Ag2Au8In [C2/m] by r²SCAN => mean net atomic charge of Ag from Bader analysis 0.28 e, mean net atomic charge of Au from Bader analysis -0.19 e, mean net atomic charge of In from Bader analysis 0.92 e